Computed values

RhGa contact to F-terminated diamond(110) by r2SCAN with HSE06 band edges (remark: this method failed its lab check) -> n-type Schottky barrier height 0.88 eV, p-type Schottky barrier height 4.42 eV
Hf₃Ge₂ contact to CdS(0001) by r2SCAN with HSE06 band edges (remark: this method failed its lab check) -> n-type Schottky barrier height -0.24 eV, p-type Schottky barrier height 2.40 eV
Ni₃N(0001) [P6₃22]/CsCl(110) [Pm3̄m] by r2SCAN+rVV10 with HSE06 band edges (remark: this method failed a lab check: a barrier's change between two metals on one substrate) -> n-type Schottky barrier height 2.23 eV, p-type Schottky barrier height 4.36 eV
Y3Si5 on Si(111) by r2SCAN with HSE06 band edges (remark: this method failed its lab check) -> n-type Schottky barrier height 0.19 eV, p-type Schottky barrier height 0.93 eV